Calculated properties

β-MnO$_{2}$ (P4$_{2}$/mnm), gap: own, wavelength: 365, period: 100, width: 30, height: 150 / Meep, on r2SCAN / wire-grid extinction ratio at 365 nm: 28.0 dB / wire-grid transmittance at 365 nm: 65 %
orthorhombic TiWSi$_{4}$ (F222), gap: HSE06, wavelength: 365, period: 100, width: 30, height: 150 / an index that was given by hand (remark: a lower bound, with an index that was given by hand) / wire-grid extinction ratio at 365 nm: 67.6 dB
monoclinic Mn$_{4}$Co$_{4}$GeSi$_{3}$ (Pm) / Meep, on r2SCAN / wire-grid extinction ratio at 365 nm: 26.1 dB / wire-grid transmittance at 365 nm: 65 %
tetragonal Zr$_{2}$NiOsSb$_{2}$ (P$\bar{4}$m2) / Meep, on r2SCAN with the gap of HSE06 / wire-grid extinction ratio at 365 nm: 49.8 dB / wire-grid transmittance at 365 nm: 59 %
cubic Pt$_{3}$Ga$_{3}$Si$_{4}$ (Im$\bar{3}$m) / Meep, on r2SCAN / wire-grid extinction ratio at 365 nm: 43.9 dB / wire-grid transmittance at 365 nm: 62 %
Ru3OsGa4Al4 (C2), gap: own, wavelength: 365, period: 100, width: 30, height: 150 / Meep, on r2SCAN / wire-grid extinction ratio at 365 nm: 39.3 dB / wire-grid transmittance at 365 nm: 62 %
CsBa2Pd2Si15 (R3), gap: HSE06, wavelength: 365, period: 100, width: 30, height: 150 / Meep, on r2SCAN / wire-grid extinction ratio at 365 nm: 43.4 dB / wire-grid transmittance at 365 nm: 62 %
rhombohedral Sc$_{3}$CoRu$_{3}$In (R$\bar{3}$m), gap: HSE06, wavelength: 365, period: 100, width: 30, height: 150 / Meep, on r2SCAN / wire-grid extinction ratio at 365 nm: 40.5 dB / wire-grid transmittance at 365 nm: 63 %
CsFe2As2 (I4/mmm) / Meep, on r2SCAN with the gap of HSE06 / wire-grid extinction ratio at 365 nm: 21.6 dB / wire-grid transmittance at 365 nm: 66 %
ScZr6N8 (Fm-3m) / Meep, on r2SCAN / wire-grid extinction ratio at 365 nm: 13.6 dB / wire-grid transmittance at 365 nm: 72 %
cubic Nb$_{6}$SnBi (Pm$\bar{3}$) / Meep, on r2SCAN / wire-grid extinction ratio at 365 nm: 35.9 dB / wire-grid transmittance at 365 nm: 66 %
hexagonal WRe$_{2}$N (P$\bar{6}$m2) / Meep, on r2SCAN / wire-grid extinction ratio at 365 nm: 54.7 dB / wire-grid transmittance at 365 nm: 58 %
CMoN2Ta2 (Amm2) / Meep, on r2SCAN / wire-grid extinction ratio at 365 nm: 45.8 dB / wire-grid transmittance at 365 nm: 59 %
monoclinic MgV$_{6}$O$_{15}$ (Cm) / Meep, on r2SCAN / wire-grid extinction ratio at 365 nm: 7.5 dB / wire-grid transmittance at 365 nm: 83 %
AlBi2Ga2InSb2 (Pmm2) / Meep, on r2SCAN / wire-grid extinction ratio at 365 nm: 60.8 dB / wire-grid transmittance at 365 nm: 58 %
rock salt LaP / Meep, on r2SCAN with the gap of HSE06 / wire-grid extinction ratio at 365 nm: 20.6 dB / wire-grid transmittance at 365 nm: 70 %
orthorhombic ScHf$_{4}$Ir$_{3}$Pt$_{2}$Sn$_{2}$Bi$_{2}$Te (Imm2) / Meep, on r2SCAN with the gap of HSE06 / wire-grid extinction ratio at 365 nm: 62.7 dB
tetragonal Sc$_{4}$Hf$_{2}$Tc$_{3}$Al$_{3}$ (P4/mmm) / Meep, on r2SCAN / wire-grid extinction ratio at 365 nm: 35.7 dB / wire-grid transmittance at 365 nm: 65 %
Sc3Os2IrGe2B (Amm2) / Meep, on r2SCAN / wire-grid extinction ratio at 365 nm: 42.8 dB / wire-grid transmittance at 365 nm: 62 %
hexagonal Nb$_{3}$V$_{2}$O$_{6}$ (P6$_{3}$/mcm) / Meep, on r2SCAN+U / wire-grid extinction ratio at 365 nm: 24.3 dB / wire-grid transmittance at 365 nm: 67 %
monoclinic W$_{3}$MoReC$_{5}$ (Pm) / Meep, on r2SCAN / wire-grid extinction ratio at 365 nm: 59.6 dB / wire-grid transmittance at 365 nm: 57 %
orthorhombic HfSbTe (Immm) / Meep, on r2SCAN / wire-grid extinction ratio at 365 nm: 43.0 dB / wire-grid transmittance at 365 nm: 62 %
RuAsSe (P21/c) / Meep, on r2SCAN+rVV10 with the gap of HSE06 / wire-grid extinction ratio at 365 nm: 47.6 dB / wire-grid transmittance at 365 nm: 48 %
Hf2TaPt6 (P4/mmm) / Meep, on r2SCAN / wire-grid extinction ratio at 365 nm: 38.1 dB / wire-grid transmittance at 365 nm: 65 %